Calculated properties

## CsK2 (P6_3/mmc), (20-23) surface plane
r²SCAN+rVV10 results
remark: perhaps lowered by a distortion
surface energy per unit area: 0.13 J m⁻²

## Na2ZrS3 (C2/m), (10-1) surface plane
r2SCAN results
surface energy per unit area: 0.40 J m⁻²

## Hf2Zr2O (C2/m), (20-1) surface plane
r2SCAN results
surface energy per unit area: 1.86 J m⁻²

## Ni7Pt (Fm-3m), (111) surface plane
r2SCAN results
surface energy per unit area: 1.99 J m⁻²

## GeIr2O6 (C2/m), (021) surface plane
r²SCAN+rVV10 results
surface energy per unit area: 1.83 J m⁻²

## Hf7ZrO16 (P1), (10-1) surface plane
r2SCAN results
surface energy per unit area: 1.45 J m⁻²

## HfTi3O8 (P2/c), (111) surface plane
r2SCAN results
surface energy per unit area: 1.11 J m⁻²

## LaPdBi2 (P4/nmm), (113) surface plane
r²SCAN+rVV10 results
surface energy per unit area: 0.93 J m⁻²

## Mg6Cu16Si7-type Hf6Ni16Ge7, (111) surface plane, NSP calculation
r2SCAN results
surface energy per unit area: 2.18 J m⁻²

## Cu4Zn3Ga2 (R-3m), (10-14) surface plane
r2SCAN results
surface energy per unit area: 1.26 J m⁻²

## In2SeS2 (I4_1md), (110) surface plane
r2SCAN results
surface energy per unit area: 0.36 J m⁻²

## Y16Mo15SbO48 (P-1), (10-1) surface plane
r²SCAN+U results
surface energy per unit area: 1.47 J m⁻²

## ScCu4Al (Cmmm), (221) surface
r2SCAN results
surface energy per unit area: 1.70 J m⁻²

## YNiBN (P4/nmm), (001) surface plane, NSP calculation
r²SCAN+rVV10 results
surface energy per unit area: 1.48 J m⁻²

## LiWRu2 (Fm-3m), (110) surface plane
r2SCAN results
surface energy per unit area: 2.56 J m⁻²

## Cu2GaTe3 (Imm2), (112) surface
r2SCAN results
surface energy per unit area: 0.41 J m⁻²